Calculated properties

scalar-relativistic r2SCAN gives the I–Tl pair (neutral atoms, isolated) (lowest electronic state found, interaction energy divided by the bare nuclear Coulomb repulsion) (remark: not checked against measurements; lacks spin-orbit coupling, which matters here) a screening function at r = 2 Å of 0.000114, a screening function at r = 2.2 Å of -2.14e-05 and a screening function at r = 2.4 Å of -9.91e-05.
RPBE//rev-vdW-DF2 predicts that the H-transfer step from adsorbed CH2C(CH)O to the Ru(0001) surface, CH2C(CH)O* → CH2C(C)O* + H* has a transition-state energy relative to the adsorbed reactant of 0.41 eV.
ωB97M-V//ωB97X-D3(BJ) predicts that the gas-phase dissociative ionization e⁻ + RhCp(C2Me2)(CO) → RhCp(CO)⁺ + MeC≡CMe + 2 e⁻ (C2Me2: 2-butyne) (remark: not checked against measurements) has a 0 K thermochemical limit for the reaction of 8.49 eV.
r²SCAN gives LaRu4Sb12 in Im-3 (r2SCAN structure) a resistivity–mean free path product, constant-λ approximation of 37.7 ×10⁻¹⁶ Ω m².